## nickel on the Al sublattice at the Σ3 (111)[1-10] symmetric tilt grain boundary in RuAl with the CsCl structure, GB solute coverage = 3.24 atoms nm⁻²
PBEsol + Landauer transport results
remark: the same calculation in r2SCAN missed its lab check on pure metals' clean boundaries; may not be converged; its magnetic state is unsure
specific resistance added to the clean boundary's: 0.37 fΩ m²
specific resistance: 1.87 fΩ m²
mean electron reflection probability: 72.1 %
Landauer conductance per area: 0.3863 ×10¹⁵ S/m²

## interstitial O at the asymmetric 35.4° grain boundary (1 -4 1)/(-11 -4 5) (Σ27) in bcc W, site ranked 63 of 88 from the most stable by a learned potential, 0.78 solute atoms per nm²
PBEsol + Landauer transport results
remark: the same calculation in r2SCAN missed its lab check on pure metals' clean boundaries
specific resistance added to the clean boundary's: 0.17 fΩ m²
specific resistance: 1.53 fΩ m²
mean electron reflection probability (incident from the (1 -4 1) grain): 59.4 %
mean electron reflection probability (incident from the (-11 -4 5) grain): 58.6 %
Landauer conductance per area: 0.3846 ×10¹⁵ S/m²

## F-doped Σ5 (001) twist grain boundary of fcc Ir, substitutional (Ir replaced), solute loading 2.71 atoms per nm²
LAK + Landauer transport results
remark: the same calculation in r2SCAN missed its lab check on pure metals' clean boundaries; the solute changed the boundary's structure; may not be converged
specific resistance added to the clean boundary's: 0.17 fΩ m²
specific resistance: 0.794 fΩ m²
mean electron reflection probability: 61.3 %
Landauer conductance per area: 0.7718 ×10¹⁵ S/m²

## Ru at the Σ9 symmetric tilt GB in fcc Rh with boundary plane (221) and tilt axis [1-10], substitutional (Rh replaced), solute loading 4.62 atoms per nm²
LAK + Landauer transport results
remark: the same calculation in r2SCAN missed its lab check on pure metals' clean boundaries; may not be converged
specific resistance added to the clean boundary's: 0.076 fΩ m²
specific resistance: 0.472 fΩ m²
mean electron reflection probability: 51.8 %
Landauer conductance per area: 1.098 ×10¹⁵ S/m²

## symmetric Σ7 (321)[-111] tilt grain boundary in NiAl (CsCl structure) decorated with Co on Ni sites, GB solute coverage = 1.09 atoms nm⁻²
PBEsol + Landauer transport results
remark: the same calculation in r2SCAN missed its lab check on pure metals' clean boundaries; what a magnetic solute adds depends strongly on the functional; the functionals differ on the solute's moment; may not be converged; its magnetic state is unsure
specific resistance added to the clean boundary's: 0.064 fΩ m²
specific resistance: 0.773 fΩ m²
mean electron reflection probability: 44.8 %
Landauer conductance per area: 0.5790 ×10¹⁵ S/m²

## fcc Cu Σ3(111)[1-10] symmetric tilt GB (coherent twin) with Sc solute, substitutional (Cu replaced), solute loading 6.02 atoms per nm²
LAK + Landauer transport results
remark: the same calculation in r2SCAN missed its lab check on pure metals' clean boundaries; the solute hardly binds there; the solute's site lies off the boundary plane; may not be converged
specific resistance added to the clean boundary's: 0.428 fΩ m²
specific resistance: 0.453 fΩ m²
mean electron reflection probability: 33.6 %
Landauer conductance per area: 0.7402 ×10¹⁵ S/m²

## Ru substituting for Al at the Σ3 (112)[1-10] symmetric tilt grain boundary in L12 Al3Sc, 1.22 solute atoms per nm²
LAK + Landauer transport results
remark: the same calculation in r2SCAN missed its lab check on pure metals' clean boundaries; may not be converged
specific resistance added to the clean boundary's: 0.46 fΩ m²
specific resistance: 2.23 fΩ m²
mean electron reflection probability: 55.6 %
Landauer conductance per area: 0.2492 ×10¹⁵ S/m²

## interstitial H at the Σ5 (310)[001] symmetric tilt grain boundary in θ-CuAl2, GB solute coverage = 1.1 atoms nm⁻²
LAK + Landauer transport results
remark: the same calculation in r2SCAN missed its lab check on pure metals' clean boundaries; may include another fault beside the boundary; the solute hardly binds there; the solute's site lies off the boundary plane; may not be converged
specific resistance added to the clean boundary's: 0.039 fΩ m²
specific resistance: 0.563 fΩ m²
mean electron reflection probability: 33.9 %
Landauer conductance per area: 0.6020 ×10¹⁵ S/m²

## interstitial H at a high-Σ asymmetric grain boundary in bcc Mo (Σ75, (3 -4 0)/(2 -11 10), 52.2°), site 190 of 210, sorted from most to least stable with an ML potential, 0.67 solute atoms nm⁻²
PBEsol + Landauer transport results
remark: the same calculation in r2SCAN missed its lab check on pure metals' clean boundaries
specific resistance added to the clean boundary's: 0.002 fΩ m²
specific resistance: 0.909 fΩ m²
mean electron reflection probability (incident from the (3 -4 0) grain): 52.8 %
mean electron reflection probability (incident from the (2 -11 10) grain): 52.1 %
Landauer conductance per area: 0.5777 ×10¹⁵ S/m²